According to DFT (r2SCAN), NiPtAs₂ (nickel platinum arsenide) (space group No. 164) has a crystal density of 10.56 g/cm3, a mean nearest-neighbour (NN) spacing of 2.497 Å, a unit-cell parameter a of 3.745 Å, a c-axis length of 5.225 Å and an average of the 6 shortest interatomic distances from the As site of 2.528 Å.

At the DFT (r2SCAN) level, Li₃PTe₄ (space group No. 215) shows a crystal density of 2.961 g/cm3, a mean nearest-neighbour (NN) spacing of 2.596 Å, a unit-cell parameter a of 6.806 Å and an average distance from the Te site to its first coordination shell of 2.460 Å.

At the DFT (PBEsol) level, VFeSb (space group F-43m) (+1% uniaxial strain along [001]) shows a crystal density of 8.064 g/cm3, a mean nearest-neighbour (NN) spacing of 2.482 Å, a minimum first-shell distance around V of 2.482 Å, a maximum distance from V to its first-shell neighbors of 2.482 Å and a mean lateral strain ε_lat of -0.264 %.

At the DFT (r2SCAN) level, InGe₂Sb (space group No. 122) (remark: doubtful: two programs disagree under PBEsol) shows a crystal density of 5.438 g/cm3.

According to hybrid DFT (HSE06), In₂ZnTe₂Se₂ (space group No. 5) has a crystal density of 5.382 g/cm3, a mean nearest-neighbour (NN) spacing of 2.589 Å, a unit-cell parameter a of 8.393 Å, a lattice parameter b of 12.01 Å, a c-axis length of 6.032 Å and an interaxial angle β in the conventional cell of 134.0 deg.

At the DFT (r2SCAN) level, Zn₂In₃GaO₈ (zinc indium gallium oxide) (space group No. 166) shows a crystal density of 6.593 g/cm3, a mean nearest-neighbour (NN) spacing of 2.040 Å, a unit-cell parameter a of 6.239 Å, a c-axis length of 15.08 Å and an average of the 4 shortest interatomic distances from the Zn site of 2.020 Å.

According to DFT (r2SCAN), Sr2AlGa3S4Se4 (space group Pm) has a crystal density of 3.972 g/cm3, a mean nearest-neighbour (NN) spacing of 2.442 Å, a unit-cell parameter a of 6.148 Å, a lattice parameter b of 10.83 Å, a c-axis length of 6.185 Å and an interaxial angle β in the conventional cell of 119.7 deg.

At the DFT (PBEsol) level, Mg₃CoMn₆O₁₆ (magnesium cobalt manganese oxide) (space group No. 156) (remark: not the ground state) shows a crystal density of 4.560 g/cm3, a mean nearest-neighbour (NN) spacing of 1.891 Å, a unit-cell parameter a of 5.714 Å, a c-axis length of 9.241 Å, an average distance d_avg from Mg to the 4 nearest atoms of 2.020 Å and an average distance d_avg from Co to the 4 nearest atoms of 1.898 Å.